Computed values

Q: What does HSE06 give for RuP3 (P-1, no. 2)?
A: The calculated minimum direct energy gap is 2.089 eV.

Q: What does SG4 give for a neutral V_Cu center (site 1 of 4) in Mo3Cu4Al4 (Cm, no. 8) (33-atom cell)?
A: The average DOS within approximately ±0.4 eV of the Fermi level is 0.568 states/eV per atom.

Task: estimate the PBEsol result for Ag8Cu (P-31m) (remark: doubtful).
Answer: average DOS within approximately ±0.4 eV of the Fermi level 0.285 states/eV per atom

Task: estimate the LDA result for a P_O center in CoB2SnO6 (R-3, no. 148) (1 in 18).
Answer: net spin magnetization integrated over the cell 7.909 μ_B and maximum atom-resolved spin moment 2.559 μ_B